Computed values

- cubic gallium arsenide, interstitial C atom (C_i), q = +1, C2v: PBEsol at r²SCAN's lattice bond length r(C–Ga) at the defect centre (64-site cell, one-point Brillouin-zone sampling) 1.888 Å